Simulation summary

compound & space group & system & functional & result \\
\hline
ordered Sn0.5Ge0.5S0.5Se1.5 & P3m1, No. 156 & neutral interstitial germanium, simulation box of 24 atoms & DFT (r2SCAN) & computed E_gap (HOMO-LUMO) 0.000 eV \\
ordered Hf0.25Zr0.25Ti0.5N & Pmmm, No. 47 & molybdenum dopant on a zirconium site, 1/4 substitution & DFT (PBEsol) & energy of substitution 2.8 eV \\